DFT results

Ta replacing Al at the coincidence interface between NiAl(110) and Ru(0001), 1 solute per 0.93 nm², 8:15 surface unit cell match, twist angle 30°, Ru strain -0.2% and -2.2%
functional: r²SCAN
remark: not checked against measurements; an idealized interface, with no sites tried inside the Ru; the conductor would break within itself first
free-surface segregation energy (substitutional, bulk NiAl reference, solute on the NiAl fracture face, negative = binding): -0.27 eV